Relaxed structures from a DFT study of SiH3CH3 adsorbed on Ru/Si-terminated CsCl-type RuSi(110) precovered with 12.3 F per nm²

They can include metastable forms and reference structures, such as a clean host or a free molecule. Learned potentials proposed many of the starting structures, and made any amorphous part.

A slab (CF12H6Ru32Si33), relaxed in rev-vdW-DF2 with the first 32 atoms held:
84
Lattice="10.1525 0 0 -3.3842 9.5719 0 0 0 25" pbc="T T F"
Ru 0.846 1.196 6
Si 3.384 1.196 6
Ru 5.922 1.196 6
Si 8.46 1.196 6
Si 0 3.59 6
Ru 2.538 3.59 6
Si 5.076 3.59 6
Ru 7.614 3.59 6
Ru -0.846 5.982 6
Si 1.692 5.982 6
Ru 4.23 5.982 6
Si 6.768 5.982 6
Si -1.692 8.375 6
Ru 0.846 8.375 6
Si 3.384 8.375 6
Ru 5.922 8.375 6
Si 0 0 8.072
Ru 2.538 0 8.072
Si 5.076 0 8.072
Ru 7.614 0 8.072
Ru -0.846 2.393 8.072
Si 1.692 2.393 8.072
Ru 4.23 2.393 8.072
Si 6.768 2.393 8.072
Si -1.692 4.786 8.072
Ru 0.846 4.786 8.072
Si 3.384 4.786 8.072
Ru 5.922 4.786 8.072
Ru -2.538 7.179 8.072
Si 0 7.179 8.072
Ru 2.538 7.179 8.072
Si 5.076 7.179 8.072
Ru 0.861 1.173 9.982
Ru 2.512 3.554 10.049
Ru 4.213 5.949 10.007
Ru -0.832 5.961 10.038
Ru 5.922 8.389 10.033
Si 3.36 1.227 10.15
Ru 5.905 1.203 10.059
Si 0.007 3.551 10.11
Ru 7.635 3.606 10.076
Si 3.451 8.305 10.113
Ru 0.839 8.399 10.076
Si 5.112 3.582 10.185
Si 6.741 6.063 10.238
Si -1.66 8.394 10.18
Si 8.423 1.193 10.265
Si 1.668 6.024 10.267
Ru 2.647 7.229 12.039
Si 5.063 0.06 12.068
Ru -0.687 2.298 12.056
Ru 0.83 4.78 12.119
Ru 5.847 4.885 12.081
Ru -2.484 7.274 12.115
Ru 7.573 0.008 12.177
Ru 2.44 0.197 12.173
Ru 4.202 2.475 12.189
Si -1.648 4.715 12.204
Si 1.753 2.475 12.266
Si 3.534 4.939 12.695
Si 6.766 9.446 12.707
Si 5.819 6.749 13.504
F 4.46 7.755 13.679
H -0.652 9.136 13.715
F 1.419 3.264 13.768
F 7.954 4.567 13.767
H 4.082 2.609 13.906
Si 0.36 6.157 13.991
Si 7.625 1.398 14.109
F -1.054 7.003 14.069
Si 3.351 1.097 14.312
F 8.978 2.316 14.348
F 6.453 2.477 14.346
F 3.332 5.082 14.32
F 1.444 7.352 14.28
F 6.709 9.465 14.356
H 2.24 1.659 15.116
F 6.114 6.529 15.058
H 2.001 9.403 15.204
F 7.596 0.509 15.44
F 0.347 5.355 15.365
C 4.517 0.378 15.575
H 4.863 1.201 16.217
H 0.531 9.261 16.19

A slab (CF12H6Ru32Si33), relaxed in rev-vdW-DF2 with the first 32 atoms held:
84
Lattice="10.1525 0 0 -3.3842 9.5719 0 0 0 25" pbc="T T F"
Ru 0.846 1.196 6
Si 3.384 1.196 6
Ru 5.922 1.196 6
Si 8.46 1.196 6
Si 0 3.59 6
Ru 2.538 3.59 6
Si 5.076 3.59 6
Ru 7.614 3.59 6
Ru -0.846 5.982 6
Si 1.692 5.982 6
Ru 4.23 5.982 6
Si 6.768 5.982 6
Si -1.692 8.375 6
Ru 0.846 8.375 6
Si 3.384 8.375 6
Ru 5.922 8.375 6
Si 0 0 8.072
Ru 2.538 0 8.072
Si 5.076 0 8.072
Ru 7.614 0 8.072
Ru -0.846 2.393 8.072
Si 1.692 2.393 8.072
Ru 4.23 2.393 8.072
Si 6.768 2.393 8.072
Si -1.692 4.786 8.072
Ru 0.846 4.786 8.072
Si 3.384 4.786 8.072
Ru 5.922 4.786 8.072
Ru -2.538 7.179 8.072
Si 0 7.179 8.072
Ru 2.538 7.179 8.072
Si 5.076 7.179 8.072
Ru 0.865 1.161 9.973
Ru 5.87 1.203 10.045
Ru 2.573 3.629 9.984
Ru 0.85 8.357 10.035
Ru 5.936 8.364 10.005
Ru 7.581 3.615 10.114
Ru -0.869 5.954 10.078
Ru 4.272 6.021 10.097
Si 3.418 8.378 10.108
Si 3.311 1.232 10.204
Si 8.456 1.226 10.168
Si 0.097 3.548 10.174
Si 6.749 5.968 10.17
Si -1.671 8.333 10.215
Si 5.06 3.567 10.319
Si 1.663 5.992 10.287
Ru 7.589 0.05 11.999
Ru -0.581 2.231 12.016
Si 1.589 9.561 12.032
Ru 0.948 4.681 12.089
Ru -0.845 9.499 12.084
Ru 3.959 2.468 12.172
Si 8.446 4.671 12.191
Ru 2.513 7.239 12.154
Ru 7.396 7.218 12.2
Si 5.012 7.268 12.217
Ru 5.822 4.791 12.405
Si 6.639 9.513 12.705
Si 3.351 4.811 12.805
Si 1.606 2.287 13.104
H -1.926 7.348 13.648
F 6.997 1.651 13.703
F 8.651 3.882 13.683
F 4.215 7.487 13.741
Si 6.021 2.961 13.947
H 5.6 5.212 14.01
F 2.032 0.945 14.075
Si 1.155 7.181 14.095
F 0.351 5.774 14.295
F -0.043 8.259 14.331
F 6.331 9.571 14.313
F 4.619 2.166 14.367
F 1.268 3.189 14.43
F 3.266 4.946 14.434
Si 6.915 6.375 14.422
H 5.912 7.207 15.122
F 6.477 3.357 15.429
F 2.005 7.352 15.433
H -1.44 4.984 15.622
C 7.965 5.749 15.829
H -1.687 6.658 16.209
H 7.274 5.397 16.607

A slab (CF12H6Ru32Si33), relaxed in rev-vdW-DF2 with the first 32 atoms held:
84
Lattice="10.1525 0 0 -3.3842 9.5719 0 0 0 25" pbc="T T F"
Ru 0.846 1.196 6
Si 3.384 1.196 6
Ru 5.922 1.196 6
Si 8.46 1.196 6
Si 0 3.59 6
Ru 2.538 3.59 6
Si 5.076 3.59 6
Ru 7.614 3.59 6
Ru -0.846 5.982 6
Si 1.692 5.982 6
Ru 4.23 5.982 6
Si 6.768 5.982 6
Si -1.692 8.375 6
Ru 0.846 8.375 6
Si 3.384 8.375 6
Ru 5.922 8.375 6
Si 0 0 8.072
Ru 2.538 0 8.072
Si 5.076 0 8.072
Ru 7.614 0 8.072
Ru -0.846 2.393 8.072
Si 1.692 2.393 8.072
Ru 4.23 2.393 8.072
Si 6.768 2.393 8.072
Si -1.692 4.786 8.072
Ru 0.846 4.786 8.072
Si 3.384 4.786 8.072
Ru 5.922 4.786 8.072
Ru -2.538 7.179 8.072
Si 0 7.179 8.072
Ru 2.538 7.179 8.072
Si 5.076 7.179 8.072
Ru 0.863 1.178 9.997
Ru 5.877 1.194 10.047
Ru 2.568 3.637 10.015
Ru 4.242 6.012 10.048
Ru 0.847 8.355 10.025
Ru 5.945 8.357 9.977
Si 3.32 1.181 10.112
Si 8.432 1.203 10.105
Ru 7.606 3.623 10.098
Ru -0.888 5.961 10.088
Si 3.409 8.372 10.117
Si 0.096 3.541 10.23
Si 1.659 6.008 10.216
Si 6.716 5.978 10.177
Si -1.672 8.339 10.239
Si 5.088 3.538 10.298
Ru 7.71 0.015 11.975
Ru -0.704 2.227 12.042
Ru 4.091 2.299 12.116
Ru 0.953 4.727 12.138
Si 8.479 4.721 12.141
Ru 2.48 7.205 12.108
Ru -0.793 9.553 12.058
Ru 7.346 7.237 12.184
Ru 5.741 4.873 12.287
Si 4.944 7.266 12.289
Si 1.799 9.567 12.335
Si 0.12 0.043 12.735
Si 3.298 4.689 12.789
Si 1.03 2.803 13.532
Si 5.918 2.824 13.507
F 7.32 1.94 13.555
F 8.455 4.268 13.745
H -1.979 7.122 13.67
F 2.435 1.897 13.802
F 4.144 7.368 13.814
F 5.368 0.258 13.993
H 5.839 5.105 13.995
Si 1.074 7.241 14.028
F 0.276 5.819 14.225
F -0.187 8.292 14.168
F 0.144 0.07 14.383
F 3.274 4.707 14.432
Si 6.854 6.39 14.478
F 5.619 2.901 15.077
F 0.641 3.033 15.067
H 5.888 7.319 15.097
F 1.825 7.381 15.423
H -1.473 5.149 15.784
C 7.749 5.689 15.964
H 7.041 5.033 16.496
H -2.213 6.561 16.612

A slab (CF12H6Ru32Si33), relaxed in rev-vdW-DF2 with the first 32 atoms held:
84
Lattice="10.1525 0 0 -3.3842 9.5719 0 0 0 25" pbc="T T F"
Ru 0.846 1.196 6
Si 3.384 1.196 6
Ru 5.922 1.196 6
Si 8.46 1.196 6
Si 0 3.59 6
Ru 2.538 3.59 6
Si 5.076 3.59 6
Ru 7.614 3.59 6
Ru -0.846 5.982 6
Si 1.692 5.982 6
Ru 4.23 5.982 6
Si 6.768 5.982 6
Si -1.692 8.375 6
Ru 0.846 8.375 6
Si 3.384 8.375 6
Ru 5.922 8.375 6
Si 0 0 8.072
Ru 2.538 0 8.072
Si 5.076 0 8.072
Ru 7.614 0 8.072
Ru -0.846 2.393 8.072
Si 1.692 2.393 8.072
Ru 4.23 2.393 8.072
Si 6.768 2.393 8.072
Si -1.692 4.786 8.072
Ru 0.846 4.786 8.072
Si 3.384 4.786 8.072
Ru 5.922 4.786 8.072
Ru -2.538 7.179 8.072
Si 0 7.179 8.072
Ru 2.538 7.179 8.072
Si 5.076 7.179 8.072
Ru 5.904 1.184 10.049
Ru 2.525 3.617 10.002
Ru 7.616 3.577 9.986
Ru -0.842 5.96 9.961
Ru 0.867 8.361 10.034
Ru 0.846 1.157 10.055
Si 8.507 1.238 10.115
Ru 4.232 5.97 10.059
Si -1.617 8.357 10.132
Ru 5.892 8.404 10.119
Si 3.396 1.238 10.24
Si 5.087 3.522 10.22
Si -0.027 3.571 10.203
Si 6.743 5.922 10.213
Si 1.618 6.005 10.173
Si 3.357 8.27 10.334
Ru 7.294 0.266 12.048
Ru 2.573 0.003 12.098
Ru 9.27 2.341 12.097
Ru 6.086 4.591 12.143
Ru 0.762 4.817 12.074
Si 3.466 4.853 12.073
Ru -2.33 6.958 12.077
Si -3.152 9.158 12.141
Ru 3.943 2.561 12.162
Ru 2.427 7.106 12.286
Si -1.617 4.649 12.722
Si 0.021 7.18 12.769
Si 1.582 2.533 12.986
Si 6.53 2.353 13.068
F 9.55 0.306 13.405
Si 2.314 9.102 13.586
F 4.144 0.126 13.754
H 2.654 6.631 14.039
F 1.418 3.785 14.125
Si 6.63 6.831 14.11
F 1.621 1.359 14.159
F 5.266 2.312 14.192
F 7.725 2.311 14.231
F 5.217 7.623 14.159
F -1.403 4.655 14.346
F 6.012 5.302 14.392
F -0.037 7.241 14.406
H 3.62 4.677 15.105
F 2.697 9.08 15.143
Si 2.962 5.952 15.491
F 7.308 7.184 15.511
H 0.616 5.209 15.958
H 3.922 6.893 16.108
C 1.396 5.785 16.468
H 0.997 6.771 16.738
H 1.677 5.256 17.395

A slab (CF12H6Ru32Si33), relaxed in rev-vdW-DF2 with the first 32 atoms held:
84
Lattice="10.1525 0 0 -3.3842 9.5719 0 0 0 27.5" pbc="T T F"
Ru 0.846 1.196 6
Si 3.384 1.196 6
Ru 5.922 1.196 6
Si 8.46 1.196 6
Si 0 3.59 6
Ru 2.538 3.59 6
Si 5.076 3.59 6
Ru 7.614 3.59 6
Ru -0.846 5.982 6
Si 1.692 5.982 6
Ru 4.23 5.982 6
Si 6.768 5.982 6
Si -1.692 8.375 6
Ru 0.846 8.375 6
Si 3.384 8.375 6
Ru 5.922 8.375 6
Si 0 0 8.072
Ru 2.538 0 8.072
Si 5.076 0 8.072
Ru 7.614 0 8.072
Ru -0.846 2.393 8.072
Si 1.692 2.393 8.072
Ru 4.23 2.393 8.072
Si 6.768 2.393 8.072
Si -1.692 4.786 8.072
Ru 0.846 4.786 8.072
Si 3.384 4.786 8.072
Ru 5.922 4.786 8.072
Ru -2.538 7.179 8.072
Si 0 7.179 8.072
Ru 2.538 7.179 8.072
Si 5.076 7.179 8.072
Ru 0.829 1.192 9.971
Ru 2.544 3.603 9.976
Ru -0.843 5.967 10.037
Ru 4.225 5.972 10.01
Ru 5.928 8.398 10.035
Ru 5.944 1.198 10.051
Si 5.089 3.561 10.126
Ru 7.661 3.635 10.102
Si 3.436 8.304 10.099
Ru 0.855 8.41 10.075
Si 3.331 1.281 10.193
Si 0.049 3.541 10.163
Si 1.677 6.038 10.234
Si -1.638 8.398 10.168
Si 8.434 1.226 10.289
Si 6.72 6.055 10.265
Si 4.96 0.132 12.082
Ru 2.399 0.163 12.068
Ru -0.577 2.257 12.123
Ru 4.217 2.525 12.087
Ru 0.971 4.756 12.114
Ru 5.759 4.825 12.067
Ru 2.641 7.231 12.05
Ru -2.502 7.277 12.101
Ru 4.131 9.554 12.127
Si -1.501 4.657 12.236
Si 6.697 9.44 12.669
Si 3.397 4.914 12.77
Si 1.848 2.534 12.854
Si 5.827 6.696 13.506
F 4.47 7.714 13.649
F 6.119 2.639 13.838
F 8.09 4.661 13.788
F -0.831 7.162 13.826
Si 7.247 1.438 13.95
Si 0.496 6.153 13.989
F 1.608 7.347 14.257
F 6.631 9.42 14.312
F 8.595 2.251 14.388
F 3.455 5.011 14.406
F 1.862 2.419 14.474
F 6.116 6.485 15.057
F 6.814 0.676 15.281
F 0.29 5.531 15.436
H 3.628 7.698 16.505
H 2.703 6.237 16.933
H 0.788 8.618 17.154
C 3.147 7.159 17.334
H 3.93 6.873 18.051
Si 1.839 8.231 18.149
H 2.439 9.488 18.688
H 1.167 7.506 19.268

A slab (F12Ru32Si32), relaxed in rev-vdW-DF2 with the first 32 atoms held:
76
Lattice="10.1525 0 0 -3.3842 9.5719 0 0 0 25" pbc="T T F"
Ru 0.846 1.196 6
Si 3.384 1.196 6
Ru 5.922 1.196 6
Si 8.46 1.196 6
Si 0 3.59 6
Ru 2.538 3.59 6
Si 5.076 3.59 6
Ru 7.614 3.59 6
Ru -0.846 5.982 6
Si 1.692 5.982 6
Ru 4.23 5.982 6
Si 6.768 5.982 6
Si -1.692 8.375 6
Ru 0.846 8.375 6
Si 3.384 8.375 6
Ru 5.922 8.375 6
Si 0 0 8.072
Ru 2.538 0 8.072
Si 5.076 0 8.072
Ru 7.614 0 8.072
Ru -0.846 2.393 8.072
Si 1.692 2.393 8.072
Ru 4.23 2.393 8.072
Si 6.768 2.393 8.072
Si -1.692 4.786 8.072
Ru 0.846 4.786 8.072
Si 3.384 4.786 8.072
Ru 5.922 4.786 8.072
Ru -2.538 7.179 8.072
Si 0 7.179 8.072
Ru 2.538 7.179 8.072
Si 5.076 7.179 8.072
Ru 5.927 8.384 9.921
Ru 0.86 1.178 10.024
Ru 2.547 3.612 10.023
Ru 4.201 5.956 9.97
Ru 0.856 8.362 10.03
Si 3.333 1.2 10.104
Ru 5.906 1.167 10.116
Si 8.422 1.201 10.142
Ru 7.605 3.631 10.081
Ru -0.909 5.984 10.113
Si 6.706 6.003 10.14
Si 3.435 8.333 10.136
Si 0.092 3.522 10.246
Si 1.655 5.986 10.182
Si 5.087 3.553 10.291
Si -1.653 8.352 10.253
Ru 7.175 7.375 12.038
Ru 4.513 9.347 12.027
Ru 2.669 0.013 12.057
Ru 4.082 2.331 12.122
Ru 9.324 2.288 12.091
Si -1.576 4.727 12.126
Ru 0.938 4.766 12.149
Ru 2.592 7.096 12.107
Ru 5.738 4.95 12.162
Si 1.982 9.484 12.279
Si 0.155 0.147 12.736
Si 3.333 4.721 12.839
Si 4.842 7.121 12.99
Si 0.964 2.824 13.536
Si 5.903 2.963 13.5
F 7.408 2.283 13.59
F 2.385 1.916 13.743
F 8.079 5.106 13.667
F -0.185 8.101 13.825
F 5.472 0.395 13.889
Si 1.202 7.175 14.011
F 0.449 5.737 14.294
F 0.337 0.028 14.36
F 3.281 4.601 14.471
F 5.047 7.109 14.595
F 0.605 3.021 15.075
F 5.591 3.09 15.054
F 1.712 7.587 15.456
